Calculated properties

Task: estimate the PBEsol result for t-phase (P42/nmc) ZrO2 with Ca dopants on 3.12% of cation sites and both compensating (1.56%) and uncompensated (3.12%) vacancies on the O sublattice (fully relaxed Zr31CaO61 supercell, one special quasi-random structure) (remark: the same calculation in r2SCAN+rVV10 missed its lab check).
Answer: total energy relative to the ferroelectric orthorhombic phase (Pca21) 7.8 meV per formula unit

Task: estimate the PBEsol result for diffusion of the substitutional Nb–V_Ni complex along the [1-10]-axis Σ3 (112) symmetric tilt grain boundary of NiAl (CsCl type) (remark: not checked against measurements; a path might leave an antisite behind; may depend on the cell's width; a lower path may exist).
Answer: activation energy for migration along [1-10] 2.65 eV, lowest activation energy for migration along the boundary minus that in the bulk 0.04 eV and migration barrier in the easiest direction minus the bulk's, plus the segregation energy -0.78 eV

Q: What does r2SCAN molecular dynamics give for one impact of a neutral 25 eV Kr atom on Cl-terminated Si0.5Ge0.5(100)-(2×1) (one Cl per dimer atom) (along the normal, straight-in line passing 0.53 Å from Cl (z = +2.0 Å) and 1.22 Å from Ge (z = 0), z from the top, slab at 0 K, depth convention positive below the host's highest atom) (remark: one trajectory, not a mean)?
A: The potential energy change ΔV at 61.5 fs along the trajectory is 4.94 eV, the potential energy change ΔV at 82.9 fs along the trajectory is 9.49 eV, the potential energy change ΔV at 187 fs along the trajectory is 15.31 eV, the potential energy change ΔV at 313 fs along the trajectory is 14.25 eV, the potential energy change ΔV at 397 fs along the trajectory is 13.00 eV and the potential energy change ΔV at 523 fs along the trajectory is 11.49 eV.

Q: What does BEEF-vdW on rev-vdW-DF2 geometries give for an ordered monolayer of the carboxylic acid C8H8O2 (R-COOH → RCOO* + ½ H2, R = benzyl) on bare W(110) surface (molecular coverage 4.72 nm⁻², 2 per periodic cell) (remark: not checked against measurements; a carboxylate has bent over, and binds through its carbon too)?
A: The average reaction energy per adsorbate (uncoated surface and gas as reference, negative = favourable) is -1.97 eV.